Calculated properties

Formula & Method & Remark & Result \\
\hline
silicon diffusion along the Σ5 (210)[001] symmetric tilt grain boundary in fcc copper & RPBE & the same calculation in r2SCAN missed its lab check & substitutional Si energy relative to the most stable Si site there 0.00 eV; energy of the Si_Cu–v_Cu pair above the most favourable Si configuration there 0.30 eV; excess energy of interstitial or interstitialcy Si over the most favorable Si state there 0.14 eV \\
grain boundary diffusion of Si in bcc Mo along the Σ5(310)[001] symmetric tilt boundary & DFT (r2SCAN) & this method missed its lab check & substitutional Si energy relative to the most stable Si site there 0.00 eV; excess energy of interstitial or interstitialcy Si over the most favorable Si state there 0.49 eV \\
Si diffusion along the Σ9 (221)[1-10] symmetric tilt grain boundary in fcc Al & DFT (r2SCAN) & this method missed its lab check & substitutional Si energy relative to the most stable Si site there 0.00 eV; energy of the Si_Al–v_Al pair above the most favourable Si configuration there 0.43 eV; excess energy of interstitial or interstitialcy Si over the most favorable Si state there 0.27 eV \\